- gallium nitride, nitrogen interstitial, charge +1, spin 1, about Cs symmetry, nucleus: Ga with 4 N at 1.92 to 1.95 Å, 4.56 Å from the atom with the most spin, mean of 2 alike: hybrid DFT (HSE06) (remark: the isotropic part lacks core polarization) smallest-magnitude principal value of the ⁶⁹Ga hyperfine tensor 4.47 MHz, intermediate-magnitude principal value of the ⁶⁹Ga hyperfine tensor 4.66 MHz, ⁶⁹Ga A-tensor eigenvalue of largest magnitude 7.17 MHz
- beta-Ga2O3 (C2/m), Zn on Ga's site, charge 0, spin 1/2, on the Ga site with 4 O at a mean 1.84 Å, about Cs symmetry, nucleus: Ga with 6 O at 1.88 to 2.10 Å, 4.35 Å from the atom with the most spin, mean of 2 alike: hybrid DFT (HSE06) (remark: the isotropic part lacks core polarization) smallest-magnitude principal value of the ⁶⁹Ga hyperfine tensor -2.81 MHz, intermediate-magnitude principal value of the ⁶⁹Ga hyperfine tensor -3.56 MHz, ⁶⁹Ga A-tensor eigenvalue of largest magnitude -3.76 MHz